A gallium-on-zinc substitution (Ga_Zn) in Sn2 Sr1 Zn1 (space group P2_1/m, #11) (12.5% Ga substitution) was studied in PBEsol, where its average DOS within approximately ±0.4 eV of the Fermi level equals 0.262 states/eV per atom.
A bromine-on-selenium substitution (Br_Se) (site 1 of 2) in Se2 Te1 Zn3 (space group P3m1, #156) (1-in-8 replacement) was studied in r2SCAN, where its length of lattice vector a equals 4.170 Å, its c equals 10.10 Å, its ⟨d⟩ from the doped site to its 4 NNs equals 2.723 Å and its relative variation of the volume per atom equals 2.916 %.
Within r2SCAN, As1 Ga2 In1 N2 (space group P3m1, #156) is found to have a length of lattice vector a of 3.570 Å and a c of 17.69 Å.
Within r2SCAN, AgHg2InSeS3 (space group Cm) is found to have a formation energy referenced to the I-42m phases of AgHg2InS4 and AgHg2InSe4 of 1.897 meV atom⁻¹.
Br1 Cl3 Ni2 (space group P1, #1) was studied in HSE06, where its calculated energy band gap equals 2.38 eV.
The (100) surface of CoGaGe (space group P4/nmm) (7.8 Å film) was studied in LDA, where its average DOS within approximately ±0.2 eV of the Fermi level equals 0.607 states/eV per atom and its maximum local spin moment equals 0.002 Bohr magnetons.
Co3 Ir6 Sc1 Zr2 (space group C2/m, #12) was studied in LDA, where its magnetic moment equals 0.12 Bohr magnetons per atom.
Within PBEsol, Ca3 Ge4 Zn2 (space group C2/m, #12) is found to have a lowest zone-center optical phonon frequency (negative if imaginary) of 44.20 cm^-1.
Al2 Ga1 P1 Sb2 (space group Cm, #8) was studied in r2SCAN, where its average volume per atom equals 26.0 A^3/atom.
Within r2SCAN, a neutral boron vacancy (V_B) (site 1 of 2) in B2 Co1 Mn1 (space group Pmc2_1, #26) (supercell size: 32 atoms) is found to have an average DOS within approximately ±0.4 eV of the Fermi level of 0.467 states/eV per atom, a spin polarization ratio near the Fermi energy of -34.63 %, a net magnetic moment of the simulation cell (spin only) of 22.61 Bohr magnetons and a maximum local spin moment of 2.820 Bohr magnetons.
Within HSE12s, the (10-10) surface plane of Al1 Ti2 (space group P6_3/mmc, #194) (11.7 Å thick film) (remark: doubtful: it includes the strain energy of another functional's geometry) is found to have a γ_surf of 2.47 J/m².
Within r2SCAN, Nb1 O4 V1 (space group C2/m, #12) is found to have an average volume per atom of 12.7 A^3/atom.